Q: What does r2SCAN meta-GGA give for Sr3Ga2N4 (C2/c)?
A: The volume per atom is 15.7 Å3/atom.

Task: estimate the r2SCAN meta-GGA result for La3YPt8 (R3m).
Answer: Re εr at 633 nm wavelength -2.3 and ε″(633 nm) 27